First-principles data

r2SCAN shifted to the HSE06 gap run on orthorhombic CaInAlS4 (Cmcm) finished: refractive index in the long-wavelength limit = 2.17, ε_∞ = 4.71, refractive index n (λ = 589 nm) = 2.26, birefringence Δn at long wavelengths = 0.101, birefringence at 589 nm = 0.115, direct absorption edge (α = 1 μm⁻¹) = 3.22 eV
r2SCAN shifted to the HSE06 gap run on tetragonal ZnP4 (P4_12_12) finished: refractive index in the long-wavelength limit = 3.52, ε_∞ = 12.4, refractive index n (λ = 589 nm) = 3.95, birefringence Δn at long wavelengths = 0.078, birefringence at 589 nm = 0.112, direct absorption edge (α = 1 μm⁻¹) = 1.59 eV
r2SCAN+rVV10 shifted to the HSE06 gap run on triclinic C17H10Br2O4S (P-1) finished: refractive index in the long-wavelength limit = 1.88, ε_∞ = 3.53, refractive index n (λ = 589 nm) = 1.96, birefringence Δn at long wavelengths = 0.289, birefringence at 589 nm = 0.362, Abbe number V_d = 14
r2SCAN+rVV10 shifted to the HSE06 gap run on K4PdP2S8 (P-1) finished: refractive index in the long-wavelength limit = 2.07, ε_∞ = 4.30, refractive index n (λ = 589 nm) = 2.16, birefringence Δn at long wavelengths = 0.224, birefringence at 589 nm = 0.285, Abbe number V_d = 15
r2SCAN+U shifted to the HSE06 gap run on tetragonal AgNi2F6 (P4_2/mnm) finished: refractive index in the long-wavelength limit = 1.72, ε_∞ = 2.96, refractive index n (λ = 589 nm) = 1.81, birefringence Δn at long wavelengths = 0.005, birefringence at 589 nm = 0.038, direct absorption edge (α = 1 μm⁻¹) = 2.84 eV
r2SCAN shifted to the HSE06 gap run on Li2SrTiO4 (P3121) finished: refractive index in the long-wavelength limit = 1.83, ε_∞ = 3.34, refractive index n (λ = 589 nm) = 1.86, birefringence Δn at long wavelengths = 0.001, birefringence at 589 nm = 0.000, Abbe number V_d = 39
r2SCAN shifted to the HSE06 gap run on Na3OsH7 (P42/mnm) finished: refractive index in the long-wavelength limit = 1.81, ε_∞ = 3.26, refractive index n (λ = 589 nm) = 1.85, birefringence Δn at long wavelengths = 0.003, birefringence at 589 nm = 0.002, Abbe number V_d = 29
r2SCAN shifted to the HSE06 gap run on triclinic NaCu(IO3)3 (P-1) finished: refractive index in the long-wavelength limit = 1.89, ε_∞ = 3.58, refractive index n (λ = 589 nm) = 1.93, birefringence Δn at long wavelengths = 0.091, birefringence at 589 nm = 0.097, Abbe number V_d = 36
r2SCAN shifted to the HSE06 gap run on tetragonal RaCoCm2S5 (I4/mcm) finished: refractive index in the long-wavelength limit = 2.57, ε_∞ = 6.61, refractive index n (λ = 589 nm) = 2.84, birefringence Δn at long wavelengths = 0.052, birefringence at 589 nm = 0.216, direct absorption edge (α = 1 μm⁻¹) = 2.27 eV
r2SCAN+rVV10 shifted to the HSE06 gap run on triclinic C30H18N4O6 (P1) finished: refractive index in the long-wavelength limit = 1.91, ε_∞ = 3.64, refractive index n (λ = 589 nm) = 2.02, birefringence Δn at long wavelengths = 0.335, birefringence at 589 nm = 0.441, direct absorption edge (α = 1 μm⁻¹) = 2.69 eV
r2SCAN+rVV10 shifted to the HSE06 gap run on tetragonal CsSrCl3 finished: refractive index in the long-wavelength limit = 1.62, ε_∞ = 2.62, refractive index n (λ = 589 nm) = 1.64, birefringence Δn at long wavelengths = 0.007, birefringence at 589 nm = 0.008, Abbe number V_d = 48
r2SCAN+rVV10 shifted to the HSE06 gap run on triclinic C20H34N2NiO10 (P-1) finished: refractive index in the long-wavelength limit = 1.65, ε_∞ = 2.74, refractive index n (λ = 589 nm) = 1.68, birefringence Δn at long wavelengths = 0.139, birefringence at 589 nm = 0.155, Abbe number V_d = 43